Computed values

compound; symmetry; system; method; phonon-limited resistivity at 300 K [μΩ cm]
Ca₂AgAl₇; P4mm, #99; -; DFT (r2SCAN); 14.5
WIrCu; P4/nmm, #129; lattice fixed to that of RuIrCu; DFT-PBEsol; 11.5
W2TaVC2; Cm; -; DFT-PBEsol; 22.3
Ta₃B₄; Immm, #71; -; DFT (r2SCAN); 9.6
Zn2InN; R-3m; -; DFT (r2SCAN); 40.3
Ti₃Ge₄Si₂; C222, #21; -; DFT-PBEsol; 16.8
Y2InC; R-3m; -; DFT (r2SCAN); 58.1
Sc₃NiAl₅; P6̄2m, #189; -; DFT-PBEsol; 20.8